According to HSE06, the Sr_Ag defect in Ag₂MgSiTe₄ (I4̄2m) has a transition level above valence band (+1/0) of 1.40 eV and a transition level below conduction band (+1/0) of 0.03 eV.

At the r2SCAN level, the (001) facet of Ba₃Sc₂O₅F₂ (I4/mmm) (F termination above Ba) shows a surface energy of 0.31 J/m2.

At the r2SCAN level, strontium gallate (SrGa₂O₄) (P2₁/c) shows a theoretical band gap of 3.85 eV. Experimentally, SrGa2O4 (phase not stated) has an optical gap of 4.7 eV (optical absorption).

According to r2SCAN+rVV10, the (111̄) facet of V₂Te₉ (C2/c) (Te termination above Te and Te) has a moment within spheres of topmost atoms (V) of 1.48 μB.

According to r2SCAN, the (101) facet of wakefieldite (yttrium orthovanadate) (Y termination above 2 O) has a filled surface states above valence top of 0.22 eV and a tensile surface stress averaged over directions of 0.0 N/m.

According to r2SCAN, the (010) facet of arsenopyrite-type RuAsS (AsS termination above 2 Ru) has a filled surface states above valence top of 0.51 eV, an empty surface states below conduction bottom of 0.13 eV and a tensile surface stress averaged over directions of 0.4 N/m.

At the r2SCAN level, the (110) facet of C15 ZrFe₂ (a half-occupied layer of Fe termination above ZrFe) shows a mean surface energy of 2.49 J/m² and a mean tensile surface stress averaged over directions of 1.5 N/m.

At the r2SCAN+rVV10 level, the (001) facet of stannite Ag₂CdGeSe₄ (a half-occupied layer of Ag termination above 2 Se, from the bulk band edges) shows an electron affinity of 4.83 eV.

According to r2SCAN, the (100) facet of tetragonal lutetium pyrogermanate (O termination above O, O and LuGeO, from the bulk band edges) has an ionization potential of 8.72 eV.

At the r2SCAN level, a dilute N solute on C's site in Mo2C (Pbcn) (remark: with a chemical potential of -0.4 eV for the replaced atom) shows a heat of solution from its element of -0.91 eV.

According to r2SCAN, the (001) surface of Cu2ZnGeTe2S2 (Fmm2) (ending in half a plane of Te over Ge) has a work function of 4.36 eV.

At the r2SCAN with HSE06 band edges level, the Ta_Si defect in sinoite (disilicon dinitride oxide) shows an emission width at 300 K (hole capture at charge 0) of 0.76 eV.

According to r2SCAN, the V_O[0] defect in strontium hexaaluminate (SrAl₁₂O₁₉) (4e site (0, 0, 0.15), under O-rich conditions) has a unrelaxed formation energy of 7.40 eV and a change of net moment of 0.0 μB.

At the HSE06 level, the N_Te defect in wurtzite zinc telluride (P6₃mc) shows a transition level above valence band (0/-1) of 0.09 eV and a transition level below conduction band (0/-1) of 2.26 eV.

At the r2SCAN with HSE06 band edges level, Na₂Li(NH₂)₃ (P4₂/m) (remark: only lower bounds) shows a n type limit below conduction band of 0.26 eV.

According to r2SCAN+rVV10, the (110) facet of NaCl-type holmium polonide (HoPo termination above HoPo) has a work function of 3.19 eV.